Relaxed structures from a DFT study of Ni on Si's site near the interface of pseudomorphic Si0.75Ge0.25 on Si(001)

They can include metastable forms and reference structures, such as a clean host or a free molecule. Learned potentials proposed many of the starting structures, and made any amorphous part.

A periodic cell (Ge30NiSi209, charge -1, net moment 1 μB), relaxed in HSE06:
240
Lattice="12.174 0 0 0 12.174 0 0 0 32.9198" pbc="T T T"
Si 7.917 0.596 0.684
Si 11.566 1.853 0.69
Si 3.04 3.028 0.709
Si 6.682 4.286 0.688
Ge 10.346 5.472 0.715
Si 1.832 6.68 0.707
Si 5.471 7.923 0.705
Ge 9.123 9.131 0.712
Ge 0.632 10.304 0.688
Si 4.274 11.561 0.711
Ge 0.018 0.023 2.085
Si 3.667 1.21 2.076
Ge 7.316 2.441 2.083
Si 10.974 3.629 2.107
Si 2.41 4.846 2.06
Si 6.11 6.107 2.055
Si 9.755 7.307 2.123
Si 1.234 8.474 2.108
Si 4.859 9.735 2.085
Si 8.474 10.976 2.086
Ge 4.254 5.491 3.441
Si 7.916 6.706 3.439
Si 1.875 0.603 3.462
Si 5.475 1.79 3.461
Si 9.171 3.023 3.481
Si 0.609 4.27 3.461
Si 11.587 7.89 3.479
Si 3.044 9.129 3.465
Si 6.673 10.348 3.459
Ge 10.311 11.564 3.496
Si 3.616 7.314 4.844
Si 7.3 8.513 4.79
Si 10.982 9.707 4.831
Si 2.473 10.967 4.822
Si 6.095 12.17 4.839
Si 9.729 1.237 4.899
Ge 1.224 2.425 4.865
Ge 4.876 3.618 4.881
Ge 8.541 4.873 4.858
Si 0.013 6.073 4.859
Si 7.895 0.629 6.226
Si 1.829 6.677 6.23
Ge 5.487 7.877 6.21
Ge 9.141 9.077 6.204
Ge 0.629 10.366 6.229
Si 4.267 11.607 6.197
Si 11.553 1.811 6.267
Si 3.037 3.041 6.291
Si 6.717 4.241 6.27
Si 10.395 5.457 6.256
Si 3.662 1.21 7.62
Si 7.314 2.424 7.623
Si 10.986 3.635 7.628
Si 2.439 4.872 7.628
Si 6.088 6.041 7.629
Si 9.731 7.245 7.618
Si 1.216 8.495 7.588
Ge 4.889 9.783 7.603
Ge 8.547 10.968 7.628
Si 0.014 0.025 7.66
Si 1.848 0.634 9.01
Si 5.483 1.828 8.977
Si 9.161 3.003 8.973
Si 0.626 4.26 9.009
Si 4.271 5.434 8.994
Si 7.917 6.638 8.973
Ge 11.561 7.912 9.008
Ge 3.013 9.144 9.007
Si 6.716 10.338 9.017
Si 10.389 11.568 9.04
Si 8.54 4.818 10.31
Ge 6.119 0.009 10.396
Si 9.75 1.208 10.383
Si 1.288 2.468 10.384
Si 4.88 3.618 10.368
Si 0.036 6.073 10.388
Ge 3.66 7.265 10.408
Ge 7.304 8.475 10.395
Si 10.956 9.751 10.428
Si 2.384 10.985 10.391
Si 6.756 4.198 11.669
Ge 10.331 5.502 11.739
Si 7.964 0.613 11.799
Ge 11.615 1.807 11.76
Si 3.073 3.107 11.796
Si 1.816 6.66 11.797
Si 5.497 7.791 11.826
Si 9.131 9.141 11.789
Si 0.612 10.336 11.786
Ge 4.225 11.557 11.801
Si 7.345 2.448 13.124
Si 6.034 5.869 13.096
Si 1.235 8.508 13.132
Si 3.635 1.264 13.159
Ge 11.021 3.683 13.199
Si 2.64 4.978 13.204
Si 9.656 7.311 13.153
Ge 4.862 9.649 13.208
Si 8.524 10.953 13.163
Si 0.022 12.135 13.175
Si 1.846 0.577 14.526
Si 9.119 3.09 14.535
Si 0.764 4.312 14.507
Ni 4.347 5.659 14.535
Si 7.816 6.65 14.498
Ge 11.532 7.93 14.511
Si 10.352 11.553 14.519
Ge 5.473 1.933 14.554
Si 3.008 9.019 14.602
Si 6.71 10.358 14.557
Si 6.069 0.014 15.908
Ge 9.722 1.228 15.907
Ge 1.261 2.446 15.914
Si 4.87 3.899 15.853
Si 8.496 4.89 15.912
Ge 0.019 6.07 15.942
Si 7.256 8.49 15.889
Si 10.924 9.762 15.924
Si 2.43 10.919 15.896
Si 3.55 7.16 15.986
Si 7.87 0.601 17.296
Si 11.569 1.849 17.3
Si 3.123 3.118 17.262
Si 6.685 4.277 17.285
Si 10.312 5.468 17.287
Si 5.418 7.895 17.257
Si 9.089 9.113 17.259
Si 0.59 10.365 17.273
Si 4.244 11.566 17.265
Si 1.785 6.737 17.401
Si 12.167 0.014 18.642
Si 3.661 1.248 18.614
Si 7.291 2.444 18.643
Si 6.081 6.104 18.644
Si 9.723 7.309 18.64
Si 4.854 9.739 18.629
Si 8.498 10.944 18.635
Si 10.939 3.66 18.658
Si 2.424 4.873 18.675
Si 1.171 8.572 18.695
Si 1.831 0.631 19.986
Si 5.471 1.831 20.005
Si 9.115 3.043 20.011
Si 0.594 4.264 20.019
Si 4.259 5.49 20.014
Si 7.9 6.708 20.008
Si 11.527 7.932 20.028
Si 3.034 9.152 20.012
Si 6.674 10.348 20.003
Si 10.331 11.566 19.993
Si 6.079 0.005 21.364
Si 9.727 1.215 21.364
Si 1.206 2.437 21.368
Si 4.863 3.659 21.367
Si 8.51 4.876 21.364
Si 12.16 6.098 21.369
Si 3.642 7.318 21.367
Si 7.292 8.531 21.37
Si 10.928 9.756 21.38
Si 2.432 10.981 21.363
Si 7.904 0.61 22.727
Si 11.555 1.823 22.726
Si 3.034 3.051 22.724
Si 6.688 4.265 22.728
Si 10.336 5.483 22.727
Si 1.816 6.706 22.726
Si 5.467 7.921 22.729
Si 9.109 9.143 22.74
Si 0.6 10.361 22.72
Si 4.255 11.578 22.729
Si 12.165 0.004 24.091
Si 3.645 1.228 24.088
Si 7.299 2.438 24.087
Si 10.949 3.654 24.084
Si 2.426 4.877 24.084
Si 6.079 6.092 24.086
Si 9.729 7.31 24.087
Si 1.208 8.533 24.083
Si 4.861 9.748 24.087
Si 8.508 10.966 24.099
Si 1.819 0.616 25.448
Si 5.473 1.831 25.447
Si 9.125 3.044 25.447
Si 0.601 4.265 25.445
Si 4.253 5.482 25.444
Si 7.906 6.697 25.448
Si 11.558 7.919 25.445
Si 3.035 9.138 25.444
Si 6.683 10.353 25.454
Si 10.341 11.57 25.453
Si 6.077 0.005 26.811
Si 9.735 1.222 26.814
Si 1.213 2.442 26.808
Si 4.865 3.656 26.805
Si 8.514 4.869 26.807
Si 12.167 6.091 26.806
Si 3.646 7.31 26.801
Si 7.3 8.524 26.807
Si 10.951 9.742 26.81
Si 2.43 10.964 26.807
Si 7.905 0.61 28.169
Si 11.564 1.832 28.172
Si 3.042 3.048 28.167
Si 6.689 4.259 28.169
Si 10.341 5.476 28.166
Si 1.823 6.7 28.164
Si 5.473 7.911 28.161
Si 9.126 9.133 28.169
Si 0.607 10.351 28.166
Si 4.253 11.569 28.172
Si 0.003 0.003 29.526
Si 3.649 1.224 29.533
Si 7.296 2.433 29.532
Si 10.954 3.656 29.536
Si 2.435 4.875 29.525
Si 6.076 6.085 29.525
Si 9.731 7.301 29.523
Si 1.219 8.526 29.526
Si 4.87 9.736 29.52
Si 8.519 10.96 29.53
Si 1.827 0.609 30.892
Si 5.473 1.827 30.9
Si 9.123 3.039 30.89
Si 0.616 4.265 30.889
Si 4.255 5.479 30.896
Si 7.901 6.695 30.881
Si 11.563 7.906 30.874
Si 3.053 9.124 30.886
Si 6.69 10.348 30.885
Si 10.351 11.573 30.883
Si 8.495 4.866 32.236
Si 0.02 6.097 32.243
Si 7.275 8.513 32.239
Si 10.954 9.733 32.217
Si 2.476 10.959 32.236
Si 9.744 1.218 32.257
Si 1.221 2.438 32.252
Si 4.857 3.653 32.262
Si 3.65 7.303 32.265
Si 6.088 12.169 32.255

A periodic cell (Ge30NiSi209, charge -1, net moment 3 μB), relaxed in HSE06:
240
Lattice="12.174 0 0 0 12.174 0 0 0 32.9198" pbc="T T T"
Si 7.915 0.6 0.686
Si 11.564 1.855 0.692
Si 3.038 3.032 0.711
Si 6.679 4.289 0.689
Ge 10.344 5.475 0.715
Si 1.83 6.684 0.709
Si 5.469 7.927 0.706
Ge 9.12 9.136 0.714
Ge 0.63 10.308 0.691
Si 4.27 11.565 0.715
Ge 0.013 0.026 2.09
Si 3.66 1.216 2.081
Ge 7.31 2.445 2.084
Si 10.97 3.632 2.108
Si 2.406 4.85 2.062
Si 6.106 6.111 2.055
Si 9.752 7.31 2.123
Si 1.232 8.478 2.111
Si 4.856 9.739 2.089
Si 8.47 10.981 2.09
Ge 4.249 5.497 3.442
Si 7.911 6.712 3.439
Si 1.866 0.611 3.47
Si 5.469 1.797 3.465
Si 9.165 3.031 3.481
Si 0.604 4.276 3.463
Si 11.582 7.893 3.48
Si 3.04 9.136 3.47
Si 6.668 10.354 3.464
Ge 10.305 11.569 3.502
Si 6.088 0.004 4.844
Si 3.61 7.32 4.847
Si 7.293 8.517 4.793
Si 10.974 9.708 4.833
Si 2.468 10.975 4.829
Si 9.719 1.246 4.901
Ge 1.21 2.435 4.876
Ge 4.869 3.626 4.884
Ge 8.533 4.88 4.86
Si 0.006 6.077 4.862
Si 7.886 0.644 6.23
Si 1.823 6.682 6.233
Ge 5.48 7.884 6.213
Ge 9.134 9.08 6.208
Ge 0.621 10.368 6.229
Si 4.261 11.618 6.207
Si 11.534 1.826 6.279
Si 3.029 3.05 6.295
Si 6.708 4.253 6.273
Si 10.385 5.465 6.26
Si 3.657 1.226 7.63
Si 7.303 2.44 7.63
Si 10.96 3.651 7.648
Si 2.43 4.879 7.635
Si 6.078 6.051 7.637
Si 9.72 7.247 7.627
Si 1.209 8.498 7.592
Ge 4.88 9.788 7.609
Ge 8.54 10.978 7.622
Si 0 0.029 7.652
Si 1.833 0.631 8.998
Si 5.475 1.86 8.993
Si 9.126 3.031 9.005
Si 0.614 4.267 9.012
Si 4.261 5.444 9.004
Si 7.903 6.647 8.986
Ge 11.554 7.914 9.012
Ge 3.007 9.139 9.015
Si 6.711 10.356 9.012
Si 10.377 11.576 9.035
Ge 6.115 0.029 10.388
Si 9.731 1.214 10.378
Si 1.26 2.455 10.369
Si 4.866 3.645 10.401
Si 8.481 4.84 10.364
Si 0.03 6.077 10.397
Ge 3.659 7.265 10.43
Ge 7.308 8.501 10.389
Si 10.953 9.762 10.422
Si 2.377 10.988 10.384
Ge 10.318 5.509 11.742
Si 7.95 0.634 11.799
Ge 11.593 1.801 11.754
Si 3.038 3.075 11.78
Si 6.681 4.277 11.772
Si 1.814 6.65 11.816
Si 5.505 7.847 11.823
Si 9.135 9.158 11.788
Si 0.61 10.337 11.781
Ge 4.219 11.579 11.78
Si 7.31 2.462 13.132
Si 1.251 8.517 13.131
Si 3.613 1.253 13.155
Ge 10.961 3.664 13.191
Si 2.517 4.886 13.197
Si 6.031 6.035 13.21
Si 9.69 7.335 13.153
Ge 4.874 9.7 13.191
Si 8.526 10.971 13.16
Si 0.013 12.133 13.169
Si 1.831 0.576 14.524
Ge 5.465 1.859 14.546
Si 9.085 3.079 14.541
Si 0.678 4.268 14.511
Ni 4.264 5.478 14.525
Si 7.881 6.694 14.518
Ge 11.559 7.941 14.512
Si 10.353 11.555 14.521
Si 3.027 9.077 14.574
Si 6.727 10.355 14.556
Ge 9.715 1.224 15.91
Ge 1.239 2.428 15.92
Si 4.845 3.761 15.877
Si 8.5 4.894 15.91
Ge 0.03 6.067 15.932
Si 3.682 7.22 15.861
Si 7.305 8.513 15.903
Si 10.945 9.769 15.925
Si 2.434 10.936 15.896
Si 6.08 12.157 15.919
Si 5.462 7.91 17.248
Si 7.874 0.596 17.303
Si 11.561 1.831 17.31
Si 3.1 3.06 17.286
Si 6.676 4.269 17.264
Si 10.324 5.465 17.286
Si 1.887 6.708 17.292
Si 9.123 9.127 17.273
Si 0.609 10.356 17.274
Si 4.251 11.554 17.269
Si 3.66 1.215 18.636
Si 7.295 2.447 18.638
Si 2.446 4.869 18.648
Si 6.086 6.098 18.628
Si 9.738 7.304 18.638
Si 1.223 8.526 18.636
Si 4.869 9.73 18.63
Si 8.512 10.946 18.647
Si 0 12.172 18.649
Si 10.947 3.655 18.657
Si 1.831 0.611 20
Si 5.479 1.825 20.003
Si 9.121 3.039 20.008
Si 0.612 4.266 20.001
Si 4.269 5.482 20.003
Si 7.908 6.699 19.997
Si 11.568 7.914 19.995
Si 3.045 9.135 20
Si 6.686 10.342 20.004
Si 10.344 11.56 20.003
Si 6.089 0 21.363
Si 9.737 1.213 21.365
Si 1.217 2.437 21.36
Si 4.871 3.654 21.363
Si 8.518 4.872 21.36
Si 0.001 6.09 21.361
Si 3.652 7.307 21.361
Si 7.301 8.52 21.365
Si 10.955 9.735 21.362
Si 2.437 10.959 21.363
Si 7.913 0.605 22.726
Si 11.565 1.825 22.721
Si 3.043 3.047 22.721
Si 6.696 4.26 22.725
Si 10.347 5.479 22.72
Si 1.826 6.699 22.722
Si 5.476 7.913 22.725
Si 9.129 9.129 22.724
Si 0.608 10.348 22.721
Si 4.262 11.568 22.724
Si -0.001 0 24.084
Si 3.651 1.22 24.083
Si 7.306 2.433 24.084
Si 10.956 3.652 24.082
Si 2.433 4.872 24.083
Si 6.086 6.086 24.085
Si 9.738 7.302 24.084
Si 1.216 8.524 24.084
Si 4.87 9.741 24.084
Si 8.522 10.955 24.088
Si 1.825 0.612 25.444
Si 5.478 1.826 25.443
Si 9.131 3.042 25.445
Si 0.607 4.263 25.444
Si 4.259 5.478 25.444
Si 7.913 6.693 25.445
Si 11.564 7.913 25.445
Si 3.043 9.133 25.443
Si 6.695 10.347 25.446
Si 10.349 11.566 25.447
Si 6.084 0 26.805
Si 9.74 1.219 26.81
Si 1.217 2.438 26.806
Si 4.869 3.651 26.803
Si 8.519 4.866 26.806
Si 12.172 6.088 26.807
Si 3.651 7.306 26.801
Si 7.306 8.52 26.805
Si 10.957 9.74 26.807
Si 2.435 10.96 26.804
Si 7.909 0.609 28.166
Si 11.567 1.83 28.17
Si 3.045 3.046 28.166
Si 6.692 4.257 28.167
Si 10.345 5.474 28.166
Si 1.827 6.699 28.164
Si 5.478 7.91 28.16
Si 9.13 9.132 28.168
Si 0.611 10.35 28.165
Si 4.258 11.567 28.168
Si 0.005 0.002 29.526
Si 3.652 1.221 29.531
Si 7.298 2.431 29.531
Si 10.956 3.654 29.536
Si 2.437 4.873 29.525
Si 6.078 6.084 29.525
Si 9.733 7.301 29.523
Si 1.221 8.525 29.526
Si 4.872 9.735 29.519
Si 8.521 10.96 29.529
Si 1.828 0.61 30.892
Si 5.474 1.827 30.9
Si 9.124 3.039 30.89
Si 0.617 4.265 30.889
Si 4.256 5.48 30.896
Si 7.902 6.697 30.881
Si 11.564 7.908 30.875
Si 3.055 9.125 30.886
Si 6.691 10.35 30.886
Si 10.352 11.574 30.883
Si 8.494 4.867 32.236
Si 0.02 6.098 32.244
Si 7.274 8.515 32.24
Si 10.953 9.735 32.218
Si 2.475 10.96 32.238
Si 9.743 1.219 32.258
Si 1.22 2.438 32.253
Si 4.856 3.654 32.263
Si 3.65 7.304 32.266
Si 6.086 12.171 32.257

A periodic cell (Ge30NiSi209, charge -2, net moment 2 μB), relaxed in HSE06:
240
Lattice="12.174 0 0 0 12.174 0 0 0 32.9198" pbc="T T T"
Si 7.917 0.596 0.686
Si 11.567 1.853 0.691
Si 3.04 3.029 0.71
Si 6.681 4.286 0.69
Ge 10.346 5.473 0.714
Si 1.833 6.68 0.708
Si 5.471 7.923 0.706
Ge 9.123 9.132 0.714
Ge 0.633 10.305 0.69
Si 4.274 11.561 0.713
Ge 0.018 0.023 2.088
Si 3.667 1.211 2.079
Ge 7.315 2.441 2.085
Si 10.976 3.63 2.107
Si 2.412 4.847 2.062
Si 6.111 6.107 2.057
Si 9.755 7.306 2.124
Si 1.236 8.474 2.11
Si 4.86 9.735 2.088
Si 8.474 10.977 2.089
Ge 4.255 5.491 3.444
Si 7.916 6.707 3.442
Si 1.876 0.603 3.466
Si 5.475 1.791 3.466
Si 9.172 3.027 3.48
Si 0.611 4.271 3.463
Si 11.588 7.888 3.48
Si 3.045 9.129 3.469
Si 6.674 10.348 3.464
Ge 10.311 11.564 3.501
Si 3.618 7.315 4.849
Si 7.301 8.513 4.795
Si 10.982 9.703 4.833
Si 2.474 10.968 4.827
Si 6.095 12.171 4.844
Si 9.73 1.243 4.898
Ge 1.225 2.427 4.87
Ge 4.878 3.619 4.887
Ge 8.542 4.875 4.862
Si 0.015 6.073 4.862
Si 7.897 0.639 6.225
Si 1.831 6.675 6.235
Ge 5.488 7.878 6.217
Ge 9.144 9.075 6.21
Ge 0.629 10.359 6.232
Si 4.268 11.608 6.206
Si 11.552 1.815 6.271
Si 3.038 3.043 6.297
Si 6.717 4.245 6.276
Si 10.397 5.458 6.26
Si 3.665 1.214 7.628
Si 7.313 2.429 7.63
Si 10.987 3.639 7.636
Si 2.441 4.872 7.638
Si 6.089 6.044 7.639
Si 9.734 7.243 7.627
Si 1.22 8.491 7.596
Ge 4.888 9.782 7.614
Ge 8.552 10.977 7.621
Si 0.013 0.021 7.655
Si 1.843 0.625 9.005
Si 5.482 1.844 8.991
Si 9.158 3.012 8.982
Si 0.627 4.26 9.018
Si 4.272 5.436 9.007
Si 7.919 6.641 8.982
Ge 11.567 7.903 9.019
Ge 3.017 9.127 9.024
Si 6.725 10.354 9.009
Si 10.39 11.569 9.04
Si 8.525 4.819 10.329
Ge 6.118 0.015 10.397
Si 9.744 1.208 10.382
Si 1.281 2.452 10.378
Si 4.876 3.629 10.394
Si 0.055 6.072 10.411
Ge 3.67 7.255 10.44
Ge 7.315 8.499 10.383
Si 10.965 9.754 10.428
Si 2.387 10.98 10.39
Si 6.737 4.239 11.709
Ge 10.333 5.502 11.742
Si 7.958 0.624 11.803
Ge 11.605 1.802 11.76
Si 3.048 3.09 11.795
Si 1.839 6.619 11.84
Si 5.534 7.812 11.819
Si 9.143 9.147 11.787
Si 0.622 10.327 11.79
Ge 4.226 11.554 11.799
Si 7.312 2.452 13.128
Si 6.063 5.949 13.13
Si 1.269 8.505 13.137
Si 3.625 1.252 13.154
Ge 10.982 3.668 13.204
Si 9.696 7.327 13.158
Ge 4.874 9.657 13.204
Si 8.527 10.958 13.16
Si 0.021 12.13 13.173
Si 2.621 4.902 13.253
Si 1.834 0.59 14.527
Si 9.086 3.082 14.535
Si 0.717 4.289 14.495
Ni 4.338 5.64 14.531
Si 7.864 6.673 14.483
Ge 11.565 7.941 14.51
Si 10.352 11.554 14.52
Ge 5.457 1.894 14.562
Si 3.023 9.06 14.61
Si 6.723 10.348 14.559
Si 4.806 3.849 15.817
Ge 9.709 1.226 15.907
Ge 1.238 2.448 15.919
Si 8.481 4.894 15.905
Ge 0.026 6.066 15.935
Si 7.275 8.487 15.89
Si 10.934 9.764 15.924
Si 2.426 10.943 15.892
Si 6.07 12.166 15.905
Si 3.599 7.216 15.954
Si 6.639 4.269 17.241
Si 7.862 0.599 17.297
Si 11.556 1.841 17.303
Si 3.114 3.085 17.269
Si 10.309 5.467 17.275
Si 5.426 7.921 17.259
Si 9.098 9.118 17.259
Si 0.597 10.365 17.274
Si 4.243 11.564 17.268
Si 1.824 6.739 17.358
Si 12.163 0.008 18.645
Si 3.649 1.234 18.624
Si 7.28 2.459 18.624
Si 6.073 6.1 18.619
Si 9.724 7.306 18.634
Si 4.864 9.746 18.637
Si 8.499 10.946 18.637
Si 10.934 3.661 18.653
Si 2.429 4.872 18.652
Si 1.18 8.553 18.675
Si 1.825 0.619 19.994
Si 5.469 1.832 19.997
Si 9.106 3.043 20
Si 0.598 4.267 20.003
Si 4.257 5.489 20
Si 7.891 6.703 19.991
Si 11.532 7.93 20.017
Si 3.034 9.148 20.003
Si 6.677 10.357 20.009
Si 10.33 11.564 19.996
Si 6.082 0.014 21.365
Si 9.724 1.219 21.359
Si 1.205 2.439 21.36
Si 4.861 3.66 21.359
Si 8.507 4.877 21.356
Si 12.161 6.095 21.361
Si 3.641 7.314 21.359
Si 7.29 8.526 21.362
Si 10.929 9.749 21.376
Si 2.427 10.969 21.364
Si 7.905 0.614 22.729
Si 11.554 1.826 22.72
Si 3.034 3.051 22.718
Si 6.686 4.265 22.722
Si 10.335 5.482 22.719
Si 1.815 6.704 22.72
Si 5.465 7.919 22.723
Si 9.108 9.138 22.733
Si 0.597 10.354 22.721
Si 4.254 11.577 22.724
Si 12.164 0.004 24.085
Si 3.643 1.227 24.083
Si 7.299 2.442 24.086
Si 10.947 3.655 24.08
Si 2.425 4.876 24.08
Si 6.077 6.092 24.082
Si 9.729 7.307 24.083
Si 1.207 8.528 24.082
Si 4.861 9.747 24.082
Si 8.507 10.964 24.094
Si 1.818 0.615 25.444
Si 5.471 1.831 25.443
Si 9.124 3.046 25.446
Si 0.6 4.265 25.441
Si 4.252 5.481 25.441
Si 7.905 6.696 25.445
Si 11.556 7.916 25.444
Si 3.035 9.137 25.441
Si 10.34 11.569 25.449
Si 6.683 10.352 25.45
Si 6.077 0.005 26.808
Si 9.734 1.222 26.811
Si 1.212 2.441 26.806
Si 4.864 3.656 26.803
Si 8.514 4.87 26.807
Si 12.166 6.09 26.805
Si 3.645 7.309 26.799
Si 7.3 8.523 26.805
Si 10.951 9.742 26.807
Si 2.429 10.963 26.803
Si 7.904 0.61 28.167
Si 11.563 1.832 28.17
Si 3.041 3.047 28.165
Si 6.688 4.259 28.167
Si 10.341 5.476 28.166
Si 1.823 6.7 28.162
Si 5.473 7.911 28.16
Si 9.126 9.133 28.167
Si 0.607 10.351 28.164
Si 4.253 11.569 28.169
Si 0.003 0.003 29.525
Si 3.649 1.223 29.531
Si 7.296 2.433 29.531
Si 10.954 3.655 29.536
Si 2.434 4.875 29.524
Si 6.076 6.085 29.524
Si 9.731 7.302 29.523
Si 1.219 8.526 29.525
Si 4.87 9.736 29.519
Si 8.518 10.96 29.529
Si 1.827 0.609 30.892
Si 5.473 1.826 30.9
Si 9.123 3.038 30.89
Si 0.616 4.265 30.889
Si 4.255 5.479 30.896
Si 7.901 6.695 30.881
Si 11.563 7.907 30.874
Si 3.054 9.124 30.886
Si 6.69 10.348 30.885
Si 10.351 11.573 30.883
Si 8.495 4.866 32.236
Si 0.021 6.098 32.243
Si 7.275 8.514 32.24
Si 10.954 9.734 32.218
Si 2.476 10.959 32.237
Si 9.744 1.217 32.258
Si 1.221 2.438 32.253
Si 4.857 3.653 32.263
Si 3.651 7.303 32.265
Si 6.088 12.169 32.256
